Calculated properties

N at the Σ17 (530)[001] STGB in bcc Mo, area per solute atom of 0.87 nm² by r2SCAN meta-GGA (remark: not checked against measurements) -> solute segregation energy at the fracture surface, lowest-energy site of both surfaces, relative to an interstitial site in bulk Mo (negative means attraction to the surface) -2.77 eV
H at the Mo/TaN coincidence phase boundary, (110) plane of Mo against the N-terminated (0001) plane of WC-type TaN, 1.05 nm² of interface per solute atom, surface cell ratio 15:14, relative rotation 0.4°, residual TaN strain 1.4% / -0.7% by r2SCAN meta-GGA (remark: not checked against measurements; an idealized interface, with no sites tried inside the TaN; the fracture surfaces are metastable) -> E_seg,FS (interstitial site in bulk Mo, solute on the TaN fracture surface, negative if favourable) -1.88 eV